Computed values

Formula	Space group	Theory	Formation energy from the elements [eV atom⁻¹]
orthorhombic magnesium cadmium oxide MgCd3O4	#65	DFT-r2SCAN	-1.62
hexagonal CsHf24Sb20Te8	#187	DFT-r2SCAN	-0.71